{"formula": "GeSiCSn", "sg": "Pmm2", "case": "(100) surface, 12.6 Å film", "xc": "r2SCAN meta-GGA", "surface energy [J/m²]": 0.7}
{"formula": "HfRhAl", "sg": "#62", "xc": "r2SCAN meta-GGA", "density of states within about 0.4 eV of the Fermi level [states/eV per atom]": 0.461}